DFT results

We ran r²SCAN on orthorhombic ScZrSiP (Cmcm) and found that its magnetic moment is 0.00 μB per atom.

When orthorhombic manganese cobalt boride MnCoB (Pmma) is calculated with r²SCAN, the heat of formation is -0.38 eV atom⁻¹.

We ran r²SCAN on cubic Ca7Ir3 intermetallic (Im-3m) and found that its volume is 26.6 A^3/atom.

We ran r2SCAN+U fit to orders on K3Mn2F7 (I4/mmm) and found that its magnon band width W_mag (fit to spin configurations) is 11 meV, its Curie–Weiss temperature ΘCW from exchange parameters fitted to magnetic orderings is -113 K, its magnon velocity from energy mapping is 4.5 km s⁻¹ and its mean-field T_N from exchange constants fitted to magnetic orderings is 106 K.